PBEsol predicts that wurtzite cadmium selenide (P63mc) (-0.75% biaxial strain in the (0001) plane) has a relative change in the (0001) interplanar spacing of 0.683 %. PBE+D3(BJ) predicts that 2H-lead(II) iodide (-1.5% biaxial strain in the (0001) plane) has a relative change in the (0001) interplanar spacing of 1.476 %. PBE predicts that trigonal PbGe2Te3 (P-3m1) (+1% biaxial strain in the (0001) plane) has a relative change in the (0001) interplanar spacing of -0.825 %. r2SCAN predicts that hexagonal V2InC (P63/mmc) (+1.5% biaxial strain in the (0001) plane) has a relative change in the (0001) interplanar spacing of -1.207 %. PBEsol predicts that hexagonal Ti5Si3C (P63/mcm) (+0.5% biaxial strain in the (0001) plane) has a relative change in the (0001) interplanar spacing of -0.265 %. r2SCAN gives trigonal HfTi2Mo3N6 (P3m1) (+1.6% biaxial strain in the (0001) plane) a relative change in the (0001) interplanar spacing of -1.018 %. PBEsol gives NiAl6 (R-3m) (-1.2% biaxial strain in the (0001) plane) a relative change in the (0001) interplanar spacing of 0.759 %. r2SCAN gives hexagonal Zr3Al3C5 (P63/mmc) (+2% biaxial strain in the (0001) plane) a relative change in the (0001) interplanar spacing of -0.972 %. PBE predicts that trigonal Ga2PSb (P3m1) (-2% biaxial strain in the (0001) plane) has a relative change in the (0001) interplanar spacing of 0.744 %. PBE predicts that rhombohedral CePbAl2O6 (R32) (-3.6% biaxial strain in the (0001) plane) has a relative change in the (0001) interplanar spacing of 2.024 %. PBEsol gives Y3AlO6 (R3) (-0.8% biaxial strain in the (0001) plane) a relative change in the (0001) interplanar spacing of 0.867 %. PBE+D3(BJ) predicts that hexagonal copper(II) oxide (CuO) (P63/mmc) (+1% biaxial strain in the (0001) plane) has a relative change in the (0001) interplanar spacing of -1.432 %. PBEsol gives LiNbO3-type lithium tantalate (+1.5% biaxial strain in the (0001) plane) a relative change in the (0001) interplanar spacing of -0.896 %. PBEsol gives calcite-type aluminum orthoborate (-3% biaxial strain in the (0001) plane) a relative change in the (0001) interplanar spacing of 1.842 %. PBE+D3(BJ) gives trigonal VSnSe4 (P-3m1) (-2.4% biaxial strain in the (0001) plane) a relative change in the (0001) interplanar spacing of 2.707 %. rev-vdW-DF2 gives WC (R3m) (-3.6% biaxial strain in the (0001) plane) a relative change in the (0001) interplanar spacing of 2.531 %.